an N vacancy near the interface of Si3N4 on polar GaN surfaces (3.3 Å deep in GaN from interface 2, the N-polar (000-1) face of GaN in contact with Si3N4, 4-fold Ga coordinated) was studied in HISS (remark: one site in one model; shallow levels aren't counted), where its lowest-energy charge state with the Fermi level at the GaN valence band edge equals 3 e and its lowest-energy charge state with the Fermi level at the GaN CBM equals -1 e.